DFT results

crystal; symmetry; case; theory; remark; result; observed
TiCu4ZnAl2; P4/mmm; -; HSE06 hybrid DFT; -; calculated energy band gap 0.00 eV; -
LiZnGe; F-43m; -; AM05; -; "C44 3.07 GPa; isotropic Poisson ratio (VRH) 0.468; polycrystalline longitudinal elastic wave velocity v_l 3.238 km/s; aggregate shear-wave velocity V_S 0.796 km/s; elastic-constant Debye temperature T_D 107.2 K"; -
CuGeNO; Pmmn; -; DFT (PBEsol); -; formation energy from the elements -0.25 eV/atom; -
KCaAs; P4/nmm; -; SevenNet-l3i5 (machine-learned potential); -; lowest Γ-point phonon frequency excluding acoustic modes (imaginary reported as negative) 49.63 cm⁻¹; -
Na2TaBiO6; R3; (10-10) in-plane biaxial strain of -1.6%; MACE-MPA-0 (machine-learned potential); -; volume 12.8 Å³/atom; -
HfTiNiW3; R3m; -; DFT (PBEsol); -; "polycrystalline longitudinal elastic wave velocity v_l 4.759 km/s; aggregate shear-wave velocity V_S 2.338 km/s; elastic-constant Debye temperature T_D 308.6 K"; -
CaHgI2; R-3m; (11-20) in-plane biaxial strain of +4.5%; r2SCAN meta-GGA; -; "ΔE vs. the undeformed cell 8.135 meV atom⁻¹; average of the two in-plane principal stresses (tension taken as positive) 0.607 GPa"; -
SnGe5N8; Pm; -; HSEsol+SOC; doubtful; directionally averaged hole effective mass (harmonic mean) 4.798 m₀; -
W2GaP; P4mm; -; PBEsol+SOC; -; "DOS near E_F (about ±0.2 eV) 0.261 states/eV per atom; average Fermi velocity 3.563 10⁵ m/s"; -
zinc-blende ZnS; -; +2% (110) biaxial strain, out-of-plane dimension fixed; evGW0@r2SCAN; -; calculated energy band gap 3.50 eV; unstrained ZnS (cubic, F-43m): band gap 3.68 eV (298 K)
TiGa2Al; I4/mmm; -; HSE06 hybrid DFT; -; calculated energy band gap 0.00 eV; -
Mg2SnSiN4; I-42m; -; r2SCAN meta-GGA; -; CBM effective mass 0.25 m₀; -
In2Br4ICl; Cm; cell parameters taken from Sc2Br4ICl; MACE-MPA-0+D3(BJ) (machine-learned potential); -; lowest Γ-point phonon frequency excluding acoustic modes (imaginary reported as negative) 46.85 cm⁻¹; -
V4AuGa; Cmmm; -; r2SCAN meta-GGA; -; "lattice constant a 4.428 Å; cell length b 8.727 Å; lattice constant c 4.418 Å; density 9.150 g cm⁻³; average nearest-neighbor distance 2.561 Å"; -
SrPtAs2O8; C2/m; -; TPSSh; -; calculated smallest valence-to-conduction band gap at the same k-point 2.883 eV; -
A15 V3Ge; Pm-3n; -1.5% [001] uniaxial strain, lateral dimensions fixed; DFT (PBEsol); -; lowest Γ-point phonon frequency excluding acoustic modes (imaginary reported as negative) 116.5 cm⁻¹; -